Relaxed structures from a DFT study of interstitial Li at the 90° Shockley partial in Si (Fd-3m)

They can include metastable forms and reference structures, such as a clean host or a free molecule. Learned potentials proposed many of the starting structures, and made any amorphous part.

The defect in the dipole's cell (LiSi576, charge +1), relaxed in r2SCAN:
577
Lattice="18.8602 -18.9094 0.0129 21.0645 18.9094 -0.0214 0 0 15.3992" pbc="T T T"
Si 19.644 -16.148 0.019
Si 21.832 -15.347 0.019
Si 15.075 -12.989 0.015
Si 21.739 -12.99 0.014
Si 17.296 -12.198 0.017
Si 23.924 -12.162 0.013
Si 10.549 -9.864 0.016
Si 17.262 -9.833 0.013
Si 23.897 -9.821 0.009
Si 19.487 -9.051 0.012
Si 19.516 -6.691 0.012
Si 26.122 -6.702 0.002
Si 8.259 -5.884 0.01
Si 15.069 -5.895 0.005
Si 21.743 -5.902 0.009
Si 28.335 -5.937 0.025
Si 28.379 -3.593 0.034
Si 34.818 -3.641 0.007
Si 15.166 -3.529 0.004
Si 21.843 -3.543 0.011
Si 3.681 -2.758 0.02
Si 17.44 -2.755 0.005
Si 24.076 -2.753 0.006
Si 17.738 -0.405 0.013
Si 1.088 0.398 0.031
Si 19.976 0.4 -0.005
Si 20.259 2.749 0.006
Si 34.022 2.726 0.021
Si 7.341 2.789 0.001
Si 13.744 2.895 0.017
Si 29.333 3.427 0.044
Si 22.509 3.544 0.006
Si 15.954 3.605 0.007
Si 36.234 3.558 0.007
Si 29.363 5.826 0.019
Si 16.016 5.94 0.01
Si 22.617 5.902 0.004
Si 31.609 6.644 0
Si 18.226 6.711 0.003
Si 24.861 6.677 0.007
Si 24.893 9.044 0.003
Si 11.642 9.06 -0.008
Si 18.248 9.058 0.005
Si 13.848 9.821 0.026
Si 20.456 9.848 -0.001
Si 27.128 9.826 0.014
Si 20.424 12.203 -0.003
Si 27.104 12.202 0.001
Si 16.02 12.933 -0.01
Si 22.632 12.994 -0.005
Si 22.538 15.352 -0.007
Si 18.111 16.135 -0.009
Si 3.352 -0.399 0.081
Si 7.631 0.427 0.072
Si 13.825 12.154 0.063
Si 30.592 -2.854 0.163
Si 13.349 0.613 0.263
Si 31.138 -0.612 0.659
Si 11.136 0.616 1.254
Si 33.337 -0.607 1.67
Si 11.719 -3.424 1.806
Si 10.579 2.867 1.76
Si 16.33 -16.141 1.944
Si 18.531 -15.341 1.945
Si 18.425 -12.985 1.939
Si 25.024 -12.96 1.923
Si 13.899 -12.251 1.939
Si 20.633 -12.196 1.937
Si 13.893 -9.859 1.93
Si 20.597 -9.841 1.933
Si 27.185 -9.822 1.907
Si 16.132 -9.06 1.94
Si 29.403 -9.099 1.927
Si 9.43 -9.041 1.943
Si 22.805 -9.042 1.935
Si 29.398 -6.78 1.935
Si 16.165 -6.684 1.941
Si 22.831 -6.692 1.933
Si 9.435 -6.637 1.93
Si 18.411 -5.906 1.938
Si 25.046 -5.911 1.927
Si 11.686 -5.823 1.869
Si 25.135 -3.559 1.928
Si 4.834 -3.537 1.949
Si 18.514 -3.542 1.941
Si 33.744 -2.896 1.936
Si 20.764 -2.75 1.932
Si 14.056 -2.7 1.908
Si 21.043 -0.399 1.914
Si 27.611 -0.431 1.887
Si 23.315 0.391 1.866
Si 37.722 0.408 1.921
Si 23.619 2.74 1.919
Si 4.078 2.76 1.934
Si 16.967 2.757 1.937
Si 32.732 3.392 1.935
Si 19.193 3.548 1.933
Si 25.913 3.49 1.916
Si 6.229 3.607 1.905
Si 12.712 3.73 1.921
Si 32.722 5.806 1.922
Si 19.297 5.903 1.929
Si 25.988 5.867 1.921
Si 12.735 6.037 1.931
Si 14.949 6.738 1.935
Si 21.521 6.697 1.928
Si 8.342 6.766 1.862
Si 28.267 9.027 1.937
Si 14.954 9.065 1.947
Si 21.556 9.057 1.927
Si 17.152 9.846 1.93
Si 23.781 9.845 1.926
Si 17.12 12.189 1.93
Si 23.756 12.209 1.924
Si 19.311 12.987 1.923
Si 25.98 13.007 1.926
Si 19.215 15.337 1.917
Si 21.4 16.143 1.916
Si 21.09 18.502 1.928
Si 31.59 -6.015 2.023
Si 27.352 -2.787 1.959
Si 7.058 -2.707 1.956
Si 14.53 -0.372 2.009
Si 4.483 0.414 2.001
Si 16.747 0.403 1.961
Si 30.385 2.647 2.03
Si 28.251 6.626 1.958
Si 31.572 -3.691 2.093
Si 6.795 -0.34 2.107
Si 29.808 0.341 2.319
Si 11.234 -0.342 3.462
Si 34.258 0.343 3.677
Si 9.469 3.682 3.695
Si 26.088 -9.072 3.839
Si 12.776 -9.029 3.847
Si 12.791 -6.63 3.825
Si 24.071 -2.759 3.848
Si 10.658 -2.649 3.754
Si 24.293 -0.405 3.824
Si 36.57 -0.416 3.784
Si 1.111 0.406 3.846
Si 26.511 0.371 3.776
Si 33.99 2.709 3.828
Si 13.685 2.783 3.828
Si 22.523 3.541 3.845
Si 36.214 3.536 3.836
Si 22.628 5.904 3.847
Si 9.45 6.007 3.764
Si 24.876 6.682 3.844
Si 24.911 9.058 3.845
Si 20.415 12.193 3.848
Si 27.147 12.25 3.846
Si 22.622 12.984 3.846
Si 22.52 15.34 3.841
Si 18.11 16.147 3.839
Si 19.652 -16.145 3.869
Si 21.837 -15.341 3.87
Si 15.067 -13.007 3.858
Si 21.736 -12.991 3.862
Si 17.291 -12.211 3.861
Si 23.927 -12.194 3.858
Si 10.547 -9.868 3.863
Si 23.889 -9.852 3.856
Si 17.262 -9.846 3.859
Si 19.487 -9.059 3.858
Si 19.519 -6.7 3.857
Si 26.089 -6.745 3.85
Si 28.304 -6.043 3.854
Si 15.053 -5.868 3.864
Si 21.743 -5.905 3.856
Si 8.322 -5.805 3.864
Si 28.326 -3.736 3.863
Si 34.821 -3.614 3.881
Si 15.125 -3.491 3.87
Si 21.845 -3.55 3.852
Si 8.31 -3.389 3.854
Si 3.656 -2.768 3.865
Si 17.418 -2.741 3.867
Si 3.341 -0.407 3.87
Si 17.722 -0.392 3.922
Si 13.431 0.426 3.901
Si 19.993 0.398 3.873
Si 20.271 2.75 3.855
Si 26.984 2.698 3.876
Si 7.296 2.892 3.857
Si 15.902 3.554 3.857
Si 29.356 5.822 3.915
Si 15.993 5.906 3.86
Si 31.607 6.637 3.854
Si 18.208 6.688 3.853
Si 11.642 6.771 3.852
Si 18.238 9.038 3.851
Si 11.637 9.091 3.859
Si 13.855 9.813 3.879
Si 20.446 9.837 3.852
Si 27.15 9.857 3.854
Si 13.841 12.136 3.911
Si 16.018 12.953 3.863
Si 30.459 -2.872 4.026
Si 29.321 3.423 3.977
Si 7.705 0.602 4.124
Si 29.907 -0.62 4.527
Si 9.908 0.607 5.124
Si 27.693 -0.615 5.521
Si 10.446 2.851 5.628
Si 11.709 -3.434 5.739
Si 33.412 -0.43 5.706
Si 37.708 0.4 5.698
Si 8.357 6.746 5.714
Si 21.111 18.51 5.741
Si 16.305 -16.151 5.785
Si 18.513 -15.353 5.792
Si 18.415 -12.995 5.789
Si 25.023 -12.945 5.796
Si 13.942 -12.203 5.783
Si 20.624 -12.207 5.788
Si 20.586 -9.851 5.786
Si 13.915 -9.828 5.77
Si 27.192 -9.83 5.76
Si 22.794 -9.06 5.78
Si 29.398 -9.068 5.794
Si 9.429 -9.047 5.79
Si 16.15 -9.046 5.781
Si 16.179 -6.679 5.778
Si 22.813 -6.714 5.782
Si 29.394 -6.747 5.801
Si 9.433 -6.646 5.786
Si 31.598 -6.006 5.843
Si 18.423 -5.904 5.78
Si 25.024 -5.945 5.775
Si 11.68 -5.831 5.763
Si 4.819 -3.554 5.78
Si 25.084 -3.61 5.777
Si 18.528 -3.546 5.779
Si 27.293 -2.896 5.765
Si 33.697 -2.792 5.776
Si 7.028 -2.71 5.771
Si 14.016 -2.694 5.818
Si 20.777 -2.75 5.777
Si 21.063 -0.4 5.79
Si 4.322 0.408 5.822
Si 16.588 0.408 5.846
Si 23.302 0.404 5.771
Si 4.082 2.772 5.783
Si 16.954 2.75 5.785
Si 23.599 2.753 5.78
Si 19.189 3.541 5.777
Si 25.873 3.527 5.78
Si 32.858 3.514 5.782
Si 6.238 3.629 5.801
Si 12.659 3.583 5.754
Si 12.703 5.928 5.762
Si 19.295 5.9 5.777
Si 25.972 5.893 5.779
Si 32.785 5.887 5.774
Si 14.915 6.695 5.785
Si 21.523 6.688 5.773
Si 28.228 6.662 5.81
Si 14.936 9.034 5.8
Si 21.556 9.048 5.774
Si 28.258 9.048 5.787
Si 17.144 9.814 5.777
Si 23.781 9.832 5.772
Si 17.123 12.156 5.771
Si 23.752 12.197 5.768
Si 19.307 12.986 5.772
Si 25.973 12.991 5.77
Si 19.217 15.343 5.765
Si 21.405 16.146 5.767
Si 31.576 -3.684 5.895
Si 6.529 -0.375 5.884
Si 14.265 -0.333 5.947
Si 30.635 2.685 5.886
Si 31.232 0.378 6.165
Si 9.815 -0.374 7.309
Si 26.774 0.332 7.536
Si 10.408 -2.682 7.596
Si 24.45 -0.411 7.639
Si 34.551 0.399 7.561
Si 9.465 3.674 7.587
Si 9.441 5.997 7.641
Si 19.645 -16.148 7.717
Si 21.832 -15.347 7.719
Si 15.075 -12.989 7.713
Si 21.739 -12.99 7.713
Si 17.296 -12.198 7.716
Si 23.924 -12.162 7.712
Si 10.549 -9.863 7.716
Si 17.262 -9.833 7.712
Si 23.897 -9.82 7.708
Si 12.785 -9.051 7.697
Si 19.487 -9.051 7.711
Si 26.105 -9.041 7.685
Si 12.813 -6.665 7.675
Si 19.516 -6.691 7.711
Si 26.123 -6.701 7.699
Si 8.259 -5.884 7.71
Si 15.069 -5.895 7.705
Si 21.743 -5.902 7.707
Si 28.336 -5.935 7.72
Si 28.378 -3.59 7.725
Si 34.814 -3.642 7.661
Si 8.185 -3.511 7.698
Si 15.166 -3.529 7.704
Si 21.844 -3.543 7.706
Si 3.682 -2.758 7.719
Si 17.44 -2.755 7.704
Si 24.077 -2.752 7.695
Si 17.738 -0.405 7.713
Si 36.746 -0.409 7.658
Si 1.088 0.399 7.728
Si 19.977 0.4 7.694
Si 20.259 2.749 7.706
Si 27.023 2.692 7.666
Si 34.021 2.724 7.71
Si 7.341 2.789 7.701
Si 13.744 2.895 7.716
Si 29.331 3.43 7.745
Si 22.509 3.544 7.705
Si 15.953 3.605 7.707
Si 36.234 3.557 7.702
Si 29.363 5.828 7.722
Si 16.016 5.941 7.709
Si 22.617 5.902 7.704
Si 31.609 6.645 7.698
Si 11.646 6.738 7.683
Si 18.225 6.711 7.704
Si 24.861 6.677 7.706
Si 24.893 9.044 7.703
Si 11.641 9.06 7.69
Si 18.248 9.058 7.706
Si 13.847 9.822 7.726
Si 20.456 9.848 7.699
Si 27.128 9.826 7.714
Si 20.424 12.203 7.696
Si 27.104 12.202 7.701
Si 16.02 12.933 7.689
Si 22.632 12.994 7.695
Si 22.539 15.352 7.692
Si 18.108 16.135 7.69
Si 3.352 -0.399 7.78
Si 7.631 0.427 7.771
Si 13.824 12.155 7.756
Si 30.592 -2.852 7.852
Si 13.349 0.613 7.963
Si 31.142 -0.609 8.349
Si 11.136 0.616 8.954
Si 33.381 -0.59 9.304
Si 11.719 -3.424 9.505
Si 10.579 2.867 9.46
Si 16.33 -16.139 9.64
Si 18.532 -15.341 9.643
Si 18.425 -12.985 9.638
Si 25.024 -12.96 9.622
Si 13.899 -12.252 9.637
Si 20.632 -12.197 9.636
Si 13.892 -9.86 9.629
Si 20.595 -9.841 9.633
Si 27.184 -9.822 9.606
Si 16.132 -9.06 9.639
Si 29.403 -9.1 9.626
Si 9.431 -9.041 9.643
Si 22.803 -9.044 9.634
Si 29.394 -6.78 9.63
Si 16.165 -6.684 9.641
Si 22.828 -6.694 9.631
Si 9.435 -6.637 9.63
Si 18.411 -5.906 9.637
Si 25.043 -5.914 9.624
Si 11.686 -5.823 9.569
Si 25.122 -3.562 9.622
Si 4.835 -3.536 9.648
Si 18.514 -3.543 9.64
Si 33.75 -2.911 9.605
Si 20.765 -2.751 9.629
Si 27.335 -2.785 9.64
Si 14.056 -2.7 9.608
Si 21.044 -0.399 9.613
Si 27.608 -0.431 9.582
Si 23.316 0.391 9.562
Si 37.723 0.411 9.61
Si 23.619 2.74 9.618
Si 4.077 2.76 9.633
Si 16.967 2.756 9.636
Si 32.732 3.389 9.627
Si 19.193 3.547 9.633
Si 25.913 3.49 9.614
Si 6.229 3.607 9.605
Si 12.712 3.73 9.621
Si 32.722 5.805 9.619
Si 19.297 5.902 9.629
Si 25.988 5.867 9.621
Si 12.735 6.037 9.631
Si 14.95 6.738 9.635
Si 21.521 6.697 9.628
Si 8.342 6.765 9.562
Si 28.267 9.028 9.637
Si 14.954 9.065 9.646
Si 21.556 9.057 9.627
Si 17.152 9.848 9.631
Si 23.781 9.845 9.625
Si 17.119 12.193 9.629
Si 23.757 12.209 9.623
Si 19.312 12.986 9.622
Si 25.98 13.007 9.626
Si 19.215 15.336 9.613
Si 21.4 16.143 9.615
Si 21.091 18.502 9.625
Si 31.592 -6.026 9.725
Si 7.058 -2.707 9.656
Si 14.53 -0.372 9.709
Si 4.482 0.414 9.7
Si 16.747 0.402 9.661
Si 30.385 2.643 9.731
Si 28.25 6.628 9.659
Si 31.552 -3.701 9.787
Si 6.794 -0.34 9.807
Si 29.81 0.332 10.018
Si 11.234 -0.342 11.162
Si 34.297 0.367 11.374
Si 9.469 3.682 11.395
Si 26.082 -9.081 11.539
Si 12.776 -9.03 11.546
Si 12.791 -6.63 11.524
Si 24.068 -2.76 11.547
Si 10.659 -2.649 11.453
Li 32.398 -1.557 11.468
Si 24.29 -0.406 11.523
Si 36.593 -0.417 11.483
Si 1.109 0.406 11.546
Si 26.509 0.372 11.471
Si 33.99 2.724 11.527
Si 13.685 2.783 11.527
Si 22.523 3.54 11.544
Si 36.22 3.538 11.535
Si 22.628 5.904 11.547
Si 9.45 6.007 11.464
Si 24.875 6.682 11.543
Si 24.911 9.058 11.545
Si 20.416 12.193 11.548
Si 27.147 12.251 11.546
Si 22.622 12.984 11.546
Si 22.521 15.34 11.54
Si 18.115 16.146 11.537
Si 19.651 -16.145 11.569
Si 21.836 -15.342 11.57
Si 15.067 -13.005 11.558
Si 21.734 -12.993 11.562
Si 17.291 -12.211 11.561
Si 23.926 -12.198 11.557
Si 10.548 -9.87 11.563
Si 23.884 -9.857 11.555
Si 17.262 -9.846 11.559
Si 19.487 -9.06 11.558
Si 26.076 -6.756 11.55
Si 19.517 -6.7 11.556
Si 28.293 -6.068 11.555
Si 15.053 -5.869 11.564
Si 21.741 -5.906 11.555
Si 8.322 -5.804 11.564
Si 28.24 -3.765 11.557
Si 21.842 -3.55 11.551
Si 34.821 -3.606 11.58
Si 15.125 -3.492 11.569
Si 8.311 -3.389 11.554
Si 3.657 -2.767 11.564
Si 17.419 -2.741 11.566
Si 3.339 -0.407 11.57
Si 17.722 -0.392 11.621
Si 13.431 0.426 11.601
Si 19.994 0.398 11.571
Si 20.271 2.749 11.554
Si 26.984 2.699 11.576
Si 7.296 2.892 11.556
Si 15.902 3.554 11.557
Si 29.356 5.821 11.614
Si 15.993 5.906 11.559
Si 31.608 6.634 11.554
Si 18.208 6.688 11.552
Si 11.642 6.771 11.552
Si 18.238 9.039 11.55
Si 11.637 9.091 11.559
Si 13.856 9.81 11.579
Si 20.446 9.837 11.551
Si 27.15 9.858 11.554
Si 13.842 12.133 11.614
Si 16.015 12.956 11.563
Si 30.367 -2.945 11.748
Si 29.321 3.421 11.676
Si 7.705 0.602 11.823
Si 29.875 -0.636 12.234
Si 9.908 0.607 12.823
Si 27.665 -0.621 13.23
Si 10.446 2.851 13.327
Si 11.709 -3.434 13.438
Si 37.708 0.403 13.408
Si 8.357 6.746 13.414
Si 21.111 18.51 13.443
Si 16.305 -16.149 13.488
Si 18.513 -15.353 13.492
Si 18.414 -12.995 13.49
Si 25.023 -12.945 13.496
Si 13.942 -12.205 13.483
Si 20.623 -12.207 13.488
Si 20.584 -9.852 13.486
Si 13.914 -9.829 13.47
Si 27.192 -9.83 13.46
Si 22.792 -9.062 13.48
Si 29.399 -9.067 13.494
Si 9.429 -9.048 13.489
Si 16.15 -9.047 13.481
Si 16.178 -6.679 13.478
Si 22.809 -6.717 13.482
Si 29.394 -6.744 13.505
Si 9.434 -6.646 13.485
Si 31.603 -6.009 13.546
Si 18.423 -5.905 13.481
Si 25.02 -5.949 13.477
Si 11.68 -5.831 13.463
Si 4.819 -3.553 13.48
Si 25.067 -3.614 13.482
Si 18.528 -3.546 13.479
Si 27.274 -2.902 13.482
Si 20.778 -2.75 13.479
Si 33.718 -2.79 13.509
Si 7.028 -2.71 13.47
Si 14.016 -2.695 13.518
Si 21.062 -0.401 13.489
Si 33.465 -0.386 13.458
Si 4.321 0.408 13.522
Si 16.588 0.408 13.545
Si 23.301 0.404 13.471
Si 4.081 2.772 13.483
Si 16.954 2.75 13.484
Si 23.598 2.753 13.48
Si 19.189 3.54 13.476
Si 25.872 3.527 13.48
Si 32.857 3.509 13.489
Si 6.238 3.629 13.5
Si 12.659 3.583 13.454
Si 12.703 5.928 13.462
Si 19.295 5.899 13.476
Si 25.972 5.893 13.479
Si 32.784 5.884 13.475
Si 14.915 6.694 13.485
Si 21.523 6.688 13.473
Si 28.228 6.662 13.509
Si 14.937 9.033 13.501
Si 21.556 9.048 13.473
Si 28.258 9.048 13.486
Si 17.143 9.816 13.475
Si 23.781 9.832 13.472
Si 17.123 12.159 13.472
Si 23.752 12.197 13.468
Si 19.308 12.986 13.471
Si 25.973 12.992 13.47
Si 19.219 15.342 13.466
Si 21.406 16.147 13.466
Si 31.577 -3.683 13.605
Si 6.529 -0.375 13.583
Si 14.265 -0.333 13.646
Si 30.634 2.674 13.581
Si 31.235 0.36 13.865
Si 9.815 -0.374 15.008
Si 26.767 0.334 15.248
Si 10.408 -2.682 15.296
Si 24.444 -0.412 15.341
Si 9.465 3.674 15.287
Si 9.441 5.997 15.341
Si 12.784 -9.051 15.397
Si 26.104 -9.041 15.386
Si 12.813 -6.666 15.374
Si 8.185 -3.511 15.398
Si 36.747 -0.41 15.368
Si 34.549 0.397 15.35
Si 27.023 2.694 15.366
Si 11.646 6.738 15.382
